DFT results

LiFeBr4 (I-4), on the lattice of LiFeCl4 by LAK -> magnetic moment 0.83 μB/atom
BaO2 (Cmcm), -3.6% uniaxial strain along [010], other dimensions held by HSE06+BSE -> binding energy of the lowest direct exciton 1.671 eV, refractive index at 589 nm with excitons 1.911 [expt.: unstrained BaO2 (I4/mmm): refractive index 1.85 (at 589 nm, greatest principal value)]
CsScS<sub>2</sub>O<sub>8</sub> (P-3m1, #164) by DFT (r2SCAN) -> formation energy -2.23 eV/atom [expt.: CsScS2O8 (phase not stated): formation enthalpy -2592 kJ/mol, or -2.239 eV/atom]
ordered Ga<sub>0.5</sub>Al<sub>0.5</sub>P<sub>0.75</sub>As<sub>0.25</sub> (R3m, #160) by DFT (PBEsol) -> formation energy -0.45 eV/atom
Ba<sub>2</sub>Zn<sub>2</sub>Sb<sub>2</sub>O (P6<sub>3</sub>/mmc, #194) by PET-OMAD-S (machine-learned potential) -> lowest optical phonon at the zone centre (negative if imaginary) 35.56 cm⁻¹, mean lattice thermal conductivity at 300 K 2.498 W/(m K), lattice thermal conductivity across the c axis at 300 K 2.575 W/(m K), lattice thermal conductivity along the c axis at 300 K 2.344 W/(m K), mean lattice thermal conductivity at 300 K with a single isotope of each element 2.518 W/(m K)
Ru<sub>2</sub>AlSi<sub>2</sub> (P-3m1, #164) by AM05 (remark: without LO-TO splitting) -> highest zone-center phonon 394 cm-1
In2AuAlSb2P2 (P1, #1), constrained to the In2GaAlSb2P2 lattice by hybrid DFT (HSE06) -> calculated band gap 0.00 eV
Cd3In2GaSb3S3 (Cm) by DFT (PBEsol) -> transverse speed of sound in a polycrystal 1.957 km/s, elastic Debye temperature 213.2 K
NaAlSnO4 (I-4, #82) by DFT (r2SCAN) (remark: doubtful) -> hole mass (harmonic mean over directions) 4.843 m_e
HfSn2O6 (P-31m), -1.2% uniaxial strain along [0001] by N12 -> volume 11.8 Å³/atom
KBeAs (P-6m2, #187), on the lattice of KBeP by PET-MAD-S 1.6+D3(BJ) (machine-learned potential) (remark: without LO-TO splitting) -> highest zone-center phonon 632 cm-1
ZrSnTi<sub>2</sub>Te<sub>8</sub> (C2/m, #12) by rVV10 -> volume 30.8 Å³/atom
YPt2Pd (Cmmm) by DFT (r2SCAN) -> calculated band gap 0.00 eV
Fr2SnCl4 (I4/mmm) by PET-MAD-S 1.6 (machine-learned potential) -> elastic constant C44 7.46 GPa, Poisson's ratio (Hill average) 0.275, longitudinal speed of sound in a polycrystal 2.763 km/s, transverse speed of sound in a polycrystal 1.538 km/s, elastic Debye temperature 151.2 K
Pb<sub>3</sub>SnO<sub>6</sub> (R-3, #148), at 1.5 GPa by PBEsol0 -> calculated smallest direct gap 3.503 eV
Hf<sub>2</sub>InN<sub>2</sub> (P2/m, #10) by SCAN+rVV10 -> density of states within about 0.4 eV of the Fermi level 0.262 states/eV per atom
InCu<sub>3</sub> (P-6m2, #187) by HISS+SOC -> volume 15.0 Å³/atom
Cr<sub>2</sub>MoVN<sub>4</sub> (P3m1, #156), +0.8% biaxial strain in the (0001) plane by DFT (r2SCAN) -> volume 8.8 Å³/atom
FrRuCl<sub>6</sub> (R-3, #148) by DFT (r2SCAN) (remark: not the ground state) -> bulk modulus 11 GPa
CaCo<sub>2</sub>O<sub>6</sub> (P-31m, #162), +1.5% uniaxial strain along [11-20] by hybrid DFT (HSE06) (remark: doubtful: the cells may be in different spin or electronic states, so their differences needn't come from the stated change) -> calculated band gap 0.00 eV
CsBeAs (P6<sub>3</sub>/mmc, #194) by vdW-DF3-opt1 (remark: without LO-TO splitting) -> highest zone-center phonon 524 cm-1
Ti<sub>3</sub>Ga<sub>5</sub> (Pmmm, #47) by DFT (PBEsol) -> volume 15.2 Å³/atom
ZnB2SiO6 (R-3, #148) by hybrid DFT (HSE06) -> formation energy -2.36 eV/atom
LiSr2AgAs2 (P-6m2) by MACE-MPA-0 (machine-learned potential) (remark: without LO-TO splitting) -> highest zone-center phonon 332 cm-1
ZrNb<sub>3</sub>C<sub>4</sub> (Pmmm, #47) by AM05 -> volume 11.3 Å³/atom
LaLuO<sub>3</sub> (lanthanum lutetium oxide) (Pnma, #62), -2% uniaxial strain along [100] by DFT (PBEsol) -> energy relative to the unstrained cell 3.503 meV/atom, uniaxial stress, positive in tension -3.870 GPa
LiZnAs (P4/nmm) by r2SCAN+rVV10 -> hole mass (harmonic mean over directions) 0.283 m_e
WCu<sub>4</sub> (I4/mmm, #139) by MACE-MPA-0 (machine-learned potential) -> elastic constant C44 94.99 GPa, Poisson's ratio (Hill average) 0.341, longitudinal speed of sound in a polycrystal 4.543 km/s, transverse speed of sound in a polycrystal 2.234 km/s, elastic Debye temperature 319.2 K
LaNiSb (P63/mmc) by hybrid DFT (HSE06) -> volume 23.5 Å³/atom
Y2Se3 (C2/m), +1.5% biaxial strain in the (001) plane by hybrid DFT (HSE06) -> lowest optical phonon at the zone centre (negative if imaginary) 73.13 cm⁻¹
Ti4AlC2As (P-6m2) by HISS+SOC -> calculated band gap 0.00 eV
BaNbRhAs<sub>2</sub> (I-4m2, #119) by DFT (PBEsol) -> density of states within about 0.2 eV of the Fermi level 0.776 states/eV per atom, shear modulus (Hill average) 22.42 GPa, Young's modulus (Hill average) 61.33 GPa, elastic constant C11 108.0 GPa, elastic constant C12 81.75 GPa, elastic constant C13 59.60 GPa